First-principles data

Calculations on three-coordinated Ge defect (2 × Ge, 1 × O neighbors) near the interface of Ge(001) with HfO2 (0.4 Å into the Ge from interface 2, the lower (001) face of Ge against HfO2, total charge -1, reaction: Ge-H + H in a bond of the channel → bare Ge + H2) with HISS (remark: one path at one site in one model; the bonds that change differ from those named; may include a change elsewhere in the stack; not checked against measurements) yield an energy of the transition state relative to the neutral dangling bond alone, H2 in the gas and an electron at the conduction edge of Ge of 1.23 eV.